DFT results

Within HSE06, neutral antisite lanthanum on the gold sublattice (La$_{Au}$) in LiLa$_{2}$AuO$_{2}$Te$_{2}$ (space group P$\bar{4}$m2) (32-atom cell, from the pure elements) (remark: doubtful: it includes the strain energy of another functional's geometry) is found to have a defect formation energy of -0.43 eV.